First-principles data

| crystal | symmetry | case | functional | remark | result |
|---|---|---|---|---|---|
| Si₃₂C₁₆O₄₈H₃₂ supercell representing OSG (SiCOH) with one CH₂ bridge per three oxygen bridges | - | reaction Si-O + H2O → Si-OH + H-O of one molecule with one Si-O bond, a single typical 1.63 Å bond between the attacked Si (bound to 4 O) and the leaving O (bound to 2 Si, bond angle 144°) | PBE0-D3(BJ) on r2SCAN+rVV10 geometries | not checked against measurements; the glass is a bond-switching model | pre-reactive complex energy relative to the separated reactants (free molecule and empty glass) -0.40 eV |
| CuAu-ordered Ga₀.₅Al₀.₅As | P-4m2 | B_Al defect, ordered alloy, chemical potentials referenced to the elemental phases | HSE06 | not checked against measurements | formation energy (EF = Eg/2) 2.04 eV; equilibrium charge state for a mid-gap Fermi level 0.00 e; energy of formation for net charge 0 with the electron chemical potential at the VBM 2.04 eV |
| regular O atom near the interface of HfO2/SiO2 on Si(001) | - | 1.3 Å into the amorphous SiO2 from interface 4, the lower (001) face of Si against SiO2, total charge +1, reaction: H in a bond of the channel → H on the interface's O | r2SCAN + harmonic transition-state theory | one path at one site in one model; only H's modes are counted; no tunnelling; not checked against measurements | KIE (kH/kD) of the forward reaction at 125 °C 1.8; KIE (kH/kD) of the forward reaction at 400 °C 1.6; hydrogen-to-deuterium isotope effect on the backward reaction rate at 125 °C 4.4; hydrogen-to-deuterium isotope effect on the backward reaction rate at 400 °C 2.5 |
| B20 ReSi | - | relaxed using the r2SCAN functional | HSE06 | - | average Fermi velocity 4.41 ×10⁵ m/s |
| C54 TiSi2 | Fddd | r2SCAN structure, axes a < b < c | HSE06 + Boltzmann transport with a constant relaxation time | the same calculation in r2SCAN missed its lab check on Hall coefficients for a constant mean free path; the mean Hall coefficient's sign depends on the scattering that is assumed | low-field ordinary Hall constant at 295 K for a field applied along the a direction (positive if hole-like) 0.027 ×10⁻¹⁰ m³/C; low-field ordinary Hall constant at 295 K for a field applied along the b direction (positive if hole-like) -1.36 ×10⁻¹⁰ m³/C; low-field ordinary Hall coefficient RH at 295 K for B ∥ c -0.773 ×10⁻¹⁰ m³/C; direction-averaged ordinary low-field Hall coefficient RH at 295 K (negative for electrons) -0.701 ×10⁻¹⁰ m³/C |
| elementary step CH₃C(CH₂)OH* + * → CH₃C(CH)OH* + H* on Ru(0001) | - | - | RPBE//rev-vdW-DF2 | - | ETS − EIS, with the adsorbed reactant as initial state 0.28 eV; transition-state energy relative to the gas-phase reactant 0.01 eV |
| gas-phase dissociation BH(OtBu) → B(OtBu) + H | - | - | B2GP-PLYP-D3(BJ)//ωB97X-D3(BJ) | not checked against measurements | dissociation energy at 0 K 2.33 eV |
| pair of neutral Hf and Bi atoms in vacuum | - | lowest-energy electronic solution found, vs. two non-interacting atoms | scalar-relativistic MP2 | not checked against measurements; lacks spin-orbit coupling, which matters here | interatomic potential energy U(r) at r = 1.2 Å 146.8 eV; interatomic potential energy U(r) at r = 1.3 Å 97.51 eV; interatomic potential energy U(r) at r = 1.4 Å 65.14 eV; interatomic potential energy U(r) at r = 1.5 Å 43.34 eV; interatomic potential energy U(r) at r = 1.6 Å 28.67 eV; interatomic potential energy U(r) at r = 1.8 Å 11.51 eV |
| a-InGaZnO (In:Ga:Zn = 1:1:4) | - | O atom (bonded to 3 Zn; to 1 In and 3 Zn without the defect; 2.39 Å from the defect) at interstitial H (charge -1; as a hydroxyl; nearest metals In at 2.4 Å, Zn at 2.5 Å, In at 2.6 Å, Zn at 2.6 Å and Ga at 3.5 Å) | LAK on r2SCAN geometries | such values missed their lab check; a learned potential made the glass; it may ionize in a larger cell; metals trap two of the electrons, and in HSE06 such forms are almost never as stable as charge +1; the sign means little, as η is near 1 | ¹⁷O quadrupole coupling C_Q (eQV_zz/h) 2.24 MHz |
| Pt cluster with 3 atoms on H-covered Si(111), at one H per top Si atom | - | lowest-energy isomer located, incl. any surface reaction | r2SCAN+rVV10 | it reacts with the surface, and a lower structure may well be missing | d_min(Pt-Pt) in the cluster 2.63 Å; d_min(H_surf) 1.56 Å; Σq_Bader over the cluster atoms -1.81 e; net Hirshfeld spin moment of the cluster 0.0 μ_B; cluster/support interaction energy with the isolated cluster kept at its adsorbed geometry (positive for attraction) 8.57 eV |
| 4H-SiC(0001) slab with one H atom bonded to each top-layer Si atom | - | O atom (in HO2; bonded to H and O) of reacted O3 (split into OH (with H from the slab, on Si) and HO2 (with H from the slab, on Si)), 1.02 nm⁻² coverage | PBEsol ΔSCF on r2SCAN+rVV10 geometries | not checked against measurements; other products may be lower; less sure, as electrons probably drifted into a level that the hole pulls down | O 1s binding energy minus that of O bonded to O in gaseous O₃ -3.15 eV |
| Na/Y co-substituted wurtzite ZnO with cation-site fractions of 4.17% Na and 4.17% Y | - | σ = 0, monodomain, single SQS configuration, Zn₄₄Na₂Y₂O₄₈ | LDA | not checked against measurements | second-order elastic constant C11 205 GPa; second-order elastic constant C12 131 GPa; second-order elastic constant C13 118 GPa; second-order elastic constant C33 199 GPa; second-order elastic constant C44 36 GPa |
| Ga,Ta-codoped polar orthorhombic Hf₀.₅Zr₀.₅O₂ (Pca2₁) with 12.5% Ga and 12.5% Ta on the cation sites | - | cell and ions relaxed to zero stress, single Hf₁₂Zr₁₂Ga₄Ta₄O₆₄ SQS cell, single-domain state, 1 along the long axis, 3 along P measured from the fluorite phase | r2SCAN+rVV10 | not checked against measurements; functionals disagree widely | d33,f with in-plane substrate clamping, along c -5.67 pm/V |
| a-InGaZnO₄ | - | In atom (neighbours O at 2.10, 2.10, 2.12, 2.22 and 2.33 Å; nearest metal Zn at 2.95 Å; 2.51 Å from the defect) at an O vacancy (charge +1; the missing O was bonded to 1 In and 3 Ga; nearest metals Ga at 2.0 Å, Ga at 2.3 Å, Ga at 2.4 Å, In at 2.5 Å and Ga at 3.7 Å) | LAK on r2SCAN geometries | not checked against measurements; a learned potential made the glass; it may ionize in a larger cell; the isotropic part lacks core polarization; this form is never the stable one in HSE06 | A_iso(¹¹⁵In) 84.0 MHz; smallest-magnitude principal value of the ¹¹⁵In hyperfine tensor 81.0 MHz; ¹¹⁵In A-tensor principal value (middle by absolute value) 82.0 MHz; ¹¹⁵In HFCC (largest-magnitude principal component) 90.0 MHz |
| the reaction CH2CHCHCHCHCHCC* → CHCHCHCC* + CH2CHCH* on Cu(111) | - | - | harmonic transition-state theory on optB88-vdW//rev-vdW-DF2 | the same calculation in rev-vdW-DF2 missed its lab check on barriers | log10 of the forward rate constant in s⁻¹ at 200 °C -5.8; log10 of the forward rate constant in s⁻¹ at 300 °C -2.6; log10 of the forward rate constant in s⁻¹ at 400 °C -0.4; log10 of the reverse rate constant in s⁻¹ at 300 °C, per site at unit coverages 10.1 |
| a-InGaZnO (In:Ga:Zn = 2:1:1) | - | In atom (bonded to 5 O at 2.05 to 2.38 Å), quenched structure 2, no defects | r2SCAN with semicore states | such values missed their lab check, which had only other elements; a learned potential made the glass | ¹¹⁵In NMR quadrupolar coupling parameter C_Q 155 MHz |
| bare α-Al₂O₃ (0001) substrate | - | surface Al atom (bonded to 3 O, and to F of the adsorbate; 0.4 Å above the adsorbate-free surface's top heavy atom; one of 2 alike) beside reacted NF3 (split into NO (with O from the slab, with no bond to the surface) and 3 × F (on Al)), 0.73 nm⁻² coverage | PBEsol ΔSCF on r2SCAN+rVV10 geometries | its lab check passed, but had no case like this; other products may be lower | Al 2p3/2 BE shift from the substrate signal -0.41 eV |
| a-Ga₂O₃ | - | O atom (neighbours Ga at 1.94 Å (which has 5 O), Ga at 2.01 Å (5 O), Ga at 2.04 Å (6 O), Ga at 2.04 Å (5 O)), quenched structure 4, no defects | r²SCAN | not checked against measurements; a learned potential made the glass | initial-state chemical shift of the O 1s binding energy from its mean in the defect-free film -0.11 eV |
| Al(100) surface carrying 18.9 adsorbed chlorine atoms per nm², with no termination before adsorption | - | periodic surface cell, 1.27 nm² in area | RPBE//r2SCAN+rVV10 | a rebuilt layer, which a real surface needn't reach; r2SCAN+rVV10 missed its lab check on level shifts | Φ 5.31 eV; work function shift with respect to the unmodified surface 1.07 eV |
| gas-phase dissociative electron attachment e⁻ + PhNHMe → C6H6N (SMILES [NH]c1ccccc1) + CH3⁻ | - | parent molecule: N-methylaniline | CCSD(T)//ωB97X-D3(BJ) | not checked against measurements | thermodynamic threshold (T = 0 K) 3.01 eV |
| intermediate in the aqueous cleavage of the Hf-N bond of Hf(OH)3-NHHf(OH)3 (a cluster model of the oxidised surface of a nitride of Hf) by F⁻ | - | 3 further explicit waters, etchant at 1 mol/L, a path on which the metal first binds the new group; at this point: with the bond whole and a new group other than water on the metal | ωB97M-V/SMD//B3LYP-D4 | - | bond order (Wiberg) of the Hf–N linkage to the departing fragment 0.45; IAO partial charge of the central Hf 1.73 e; intrinsic atomic orbital (IAO) charge of the departing nitrogen -1.00 e; Wiberg bond index of the newly formed Hf–F bond 0.60 |
| a 6-atom W cluster on monolayer 1T-HfS2 | - | unreacted with the surface | HSE06+D3(BJ)//r2SCAN+rVV10 | the same calculation in r2SCAN+rVV10 missed its lab check; rests on an intact structure that is metastable against reacting with the surface; the flat form isn't level | energy of the heaped or upright form less the flat-lying form -2.73 eV |
| self-trapped holes (a peroxide at charge +2) in amorphous Ga-Zn oxide (Ga:Zn = 1:1) | - | on atoms within a few Å of an O site at the top of the valence band, originally bonded to Ga at 1.81 Å, Zn at 1.88 Å, Zn at 1.96 Å, Fermi level at the conduction band minimum, against the perfect film | HSE06 | a learned potential made the glass; not checked against measurements, and a related check on crystals missed; one site in one model; includes a lasting rearrangement of the glass | E_f (q = +2) 4.61 eV |
| (In, Ta)-codoped t-HfO₂ (P42/nmc) with dopants on 12.5% and 12.5% of cation sites, respectively | - | fully relaxed, single Hf₂₄In₄Ta₄O₆₄ SQS | PBEsol | not checked against measurements; the tetragonal cell is distorted, and is tetragonal only on average | mean electronic dielectric constant 5.21 |
| tetragonal SrTiO₃ | I4/mcm | (Hᵢ + V_Ti) complex, charge -3, atom: Ti with 6 O at 1.78 to 2.06 Å, 3.9 Å from the defect | r2SCAN ΔSCF | such values missed their lab check, which had only other elements | Ti 2p BE shift vs. pristine crystal -0.44 eV; Ti 2p initial-state CLS vs. defect-free bulk -0.65 eV; final-state term of the Ti 2p CLS (referenced to the defect-free bulk) 0.21 eV |
| hydroxylated m-ZrO₂(-111) at a bridging OH coverage of 4.5 nm⁻² | - | O atom (bonded to H and C, and to Zr of the surface; donating an H bond to O) of intact adsorbed HCOOH, 0.75 nm⁻² coverage | PBEsol ΔSCF on r2SCAN+rVV10 geometries | its lab check passed, but had no case like this; at best metastable, as a reacted form is lower; a bond of the surface opens | O 1s XPS peak position on a binding-energy scale zeroed at the adsorbate-free surface's vacuum level and calibrated with one measured line 537.29 eV; O 1s BE shift from the substrate signal 2.46 eV |
| methyl-terminated amorphous SiO₂ with residual OH (2.8 Si-CH₃ and 1.4 OH per nm²), a model of SiOCH | - | 2,2,6,6-tetramethyl-3,5-heptanedione (enol) adsorbed, 10 Pa gas pressure, 1.45 nm² cell | transition-state theory on r2SCAN+rVV10 | not checked against measurements; one patch of a glass that a learned potential made; the slab may have a lower form | log10(equilibrium coverage) of the molecularly adsorbed species at 250 °C, as a fraction of sites and with reactions neglected -5.3 |
| oxygen vacancy (V_O) close to the interface between amorphous HfO₂ and amorphous InGaZn₄O₇ | - | z = 1.8 Å into a-InGaZn₄O₇ (z = 0 at interface 1), bonding neighbors: 1 Ga, 1 In, 2 Zn | r²SCAN | one site in one model; one charge is only metastable; the glass itself may hold the carrier; not converged with the cell's size; a lower structure may be missing; the same calculation in HSE06 missed its lab check | (+2/0) charge transition level above the a-InGaZn₄O₇ VBM 2.11 eV |
| aqueous-phase reaction of Al(OH)₂(OAlF(OH)(H₂O))(H₂O) with H₂O₂ to give AlF(OH)(OOH)(H₂O) and Al(OH)₃(H₂O) | - | non-ionized species at 1 mol·L⁻¹ in pure water, solvent not modeled explicitly | DLPNO-CCSD(T)/CBS//B3LYP-D4 plus ωB97M-V/SMD solvation | checked against only a few measurements | G(products) − G(reactants) at 25 °C 50.4 kJ mol⁻¹ |
| the reaction SiI3* → SiI2* + I* on Si-terminated ZrSi2(021) (axes c < a < b) | - | - | rev-vdW-DF2 | this method missed its lab check; no saddle, as the path falls straight to the products; the top lies below the separated reactants or products | peak energy of the proposed reaction pathway with respect to the adsorbed reactant -0.06 eV |
| a-InGaZnO (In:Ga:Zn = 1:3:2) | - | Zn atom (bonded to 4 O; to 5 O without the defect; 3.99 Å from the defect) at an O vacancy (charge 0; the missing O was bonded to 2 In and 1 Ga; nearest metals Ga at 1.6 Å, In at 1.7 Å, In at 2.2 Å, Zn at 2.7 Å and Ga at 2.7 Å) | r²SCAN | such values missed their lab check; a learned potential made the glass | electric quadrupole interaction constant C_Q(⁶⁷Zn) -23.4 MHz; quadrupolar asymmetry parameter ηQ 0.60 |
| gas-phase abstraction reaction of AlH(CH₃)₂ with NH₂ to give Al(CH₃)₂ and NH₃ | - | - | PW6B95-D3(BJ)//ωB97X-D3(BJ) | - | enthalpy change of the reaction at 298 K -94.1 kJ mol⁻¹ |